barium disulfide [C2/c], n-type carriers by r2SCAN+SOC -> highest power factor over relaxation time (300 K) 73 ×10¹⁰ W/(m K² s), highest power factor over relaxation time (600 K) 120 ×10¹⁰ W/(m K² s), highest power factor over relaxation time (900 K) 150 ×10¹⁰ W/(m K² s)